First-principles data

crystal; space group; system; method; γ_surf [J m-2]
Hf2Ni2Pd; P4/mbm; (100) surface, no spin; r²SCAN; 2.15